Calculated properties

Within PBEsol on HSE06 geometries, interstitial H (charge -1; 0.4 Å into the amorphous SiO2 from the interface; nearest its centre are H at 0.0 Å, Si at 1.6 Å and Zr at 2.1 Å) in a stack of o-Hf0.5Zr0.5O2(100) on a-SiO2 (remark: atoms' shifts narrowly missed their lab check; one small model of the interface; the alloy is an ordered stand-in) is found to have an initial-state Si 2p binding-energy shift caused by the defect (one atom 3.6 Å from the defect's centre, the higher in value of 2 sorts there) of -0.27 eV.
An N dangling bond (backed by two Si) with Se in place of the N (charge +1; spin moment 1 μB; 5.5 Å into the amorphous Si3N4 from the interface; nearest its centre are Se at 0.0 Å, Si at 2.3 Å and Si at 2.3 Å) in a stack of SiO2 with an underlying Si3N4 layer was studied in PBEsol on HSE06 geometries (remark: atoms' shifts narrowly missed their lab check; one small model of the interface), where its initial-state Si 2p binding-energy shift caused by the defect (one atom 2.3 Å from the defect's centre, the lower in value of 2 sorts there) equals 0.77 eV, its initial-state Si 2p binding-energy shift caused by the defect (one atom 2.3 Å from the defect's centre, the higher in value of 2 sorts there) equals 0.87 eV, its initial-state N 1s binding-energy shift caused by the defect (one atom 2.3 Å from the defect's centre) equals 1.41 eV, its initial-state N 1s binding-energy shift caused by the defect (mean over 2 atoms 3.0 Å from the defect's centre) equals 0.47 eV, its initial-state N 1s binding-energy shift caused by the defect (mean over 2 atoms 3.1 Å from the defect's centre, the lower in value of 2 sorts there) equals 0.48 eV and its initial-state N 1s binding-energy shift caused by the defect (one atom 3.1 Å from the defect's centre, the higher in value of 2 sorts there) equals 0.66 eV.
Within PBEsol on HSE06 geometries, a Si dangling bond (backed by one Ge, one O and one Si) with added OH (charge 0; 0.2 Å into the amorphous SiO2 from the Si0.75Ge0.25/SiO2 interface at the channel's upper face; nearest its centre are O at 0.5 Å, H at 1.0 Å and Si at 1.3 Å) in a stack of HfO2/SiO2 on Si0.75Ge0.25(001) strained to Si (remark: atoms' shifts narrowly missed their lab check; one small model of the interface; the alloy is an ordered stand-in) is found to have an initial-state Si 2p binding-energy shift caused by the defect (one atom 1.3 Å from the defect's centre) of 0.34 eV, an initial-state O 1s binding-energy shift caused by the defect (one atom 2.4 Å from the defect's centre) of 0.05 eV, an initial-state O 1s binding-energy shift caused by the defect (one atom 2.7 Å from the defect's centre, the lower in value of 2 sorts there) of -0.06 eV, an initial-state O 1s binding-energy shift caused by the defect (one atom 2.7 Å from the defect's centre, the higher in value of 2 sorts there) of 0.26 eV, an initial-state Ge 2p binding-energy shift caused by the defect (one atom 2.9 Å from the defect's centre) of -0.05 eV and an initial-state Si 2p binding-energy shift caused by the defect (one atom 3.1 Å from the defect's centre) of -0.10 eV.
Within PBEsol on HSE06 geometries, an O vacancy (charge 0; 0.1 Å into the amorphous SiO2 from the Si0.5Ge0.5/SiO2 interface at the channel's upper face; nearest its centre are Si at 1.3 Å, Si at 1.3 Å and O at 2.2 Å) in a stack of HfO2/SiO2 bilayer on (001)-oriented Si0.5Ge0.5 epitaxially strained to the Si lattice (remark: atoms' shifts narrowly missed their lab check; one small model of the interface; the alloy is an ordered stand-in) is found to have an initial-state Si 2p binding-energy shift caused by the defect (one atom 4.2 Å from the defect's centre) of 0.00 eV.
Within PBEsol on HSE06 geometries, an O vacancy (charge 0; 0.1 Å into the amorphous Hf0.5Zr0.5O2 from the SiO2/Hf0.5Zr0.5O2 interface nearest the channel's lower face; nearest its centre are Si at 1.3 Å, Zr at 2.0 Å and O at 2.4 Å) in a stack of Hf0.5Zr0.5O2/SiO2 on Si(001) (remark: atoms' shifts narrowly missed their lab check; one small model of the interface) is found to have an initial-state Si 2p binding-energy shift caused by the defect (one atom 1.3 Å from the defect's centre) of -0.53 eV, an initial-state Zr 3d binding-energy shift caused by the defect (one atom 2.0 Å from the defect's centre) of 0.32 eV, an initial-state O 1s binding-energy shift caused by the defect (one atom 2.4 Å from the defect's centre) of -0.35 eV, an initial-state O 1s binding-energy shift caused by the defect (one atom 2.6 Å from the defect's centre) of -0.24 eV, an initial-state O 1s binding-energy shift caused by the defect (one atom 2.7 Å from the defect's centre, the lower in value of 2 sorts there) of -0.31 eV and an initial-state O 1s binding-energy shift caused by the defect (one atom 2.7 Å from the defect's centre, the higher in value of 2 sorts there) of 0.08 eV.
A Si dangling bond (backed by two N and one O) (charge +1; 3.6 Å into the amorphous Si2N2O from the interface; nearest its centre are Si at 0.0 Å, N at 1.6 Å and O at 1.7 Å) in a stack of Si2N2O-covered Si(001) was studied in PBEsol on HSE06 geometries (remark: atoms' shifts narrowly missed their lab check; one small model of the interface), where its initial-state Si 2p binding-energy shift caused by the defect (one atom 3.1 Å from the defect's centre, the lower in value of 2 sorts there) equals 0.38 eV, its initial-state Si 2p binding-energy shift caused by the defect (one atom 3.1 Å from the defect's centre, the higher in value of 2 sorts there) equals 0.89 eV, its initial-state O 1s binding-energy shift caused by the defect (one atom 3.4 Å from the defect's centre) equals 0.45 eV and its initial-state O 1s binding-energy shift caused by the defect (one atom 3.7 Å from the defect's centre) equals 0.40 eV.
An O vacancy (charge 0; 4.1 Å into the amorphous SiO2 from the interface at the N face (000-1) of GaN; nearest its centre are Si at 1.2 Å, Si at 1.5 Å and O at 2.1 Å) in a stack of SiO2 on the polar faces of GaN was studied in PBEsol on HSE06 geometries (remark: atoms' shifts narrowly missed their lab check; one small model of the interface), where its initial-state Si 2p binding-energy shift caused by the defect (one atom 1.2 Å from the defect's centre) equals -0.26 eV, its initial-state Si 2p binding-energy shift caused by the defect (one atom 1.5 Å from the defect's centre) equals -0.29 eV, its initial-state O 1s binding-energy shift caused by the defect (one atom 2.1 Å from the defect's centre) equals 0.09 eV, its initial-state O 1s binding-energy shift caused by the defect (one atom 2.2 Å from the defect's centre) equals 0.00 eV, its initial-state O 1s binding-energy shift caused by the defect (one atom 2.5 Å from the defect's centre) equals 0.04 eV and its initial-state O 1s binding-energy shift caused by the defect (mean over 2 atoms 2.6 Å from the defect's centre, the lower in value of 2 sorts there) equals -0.03 eV.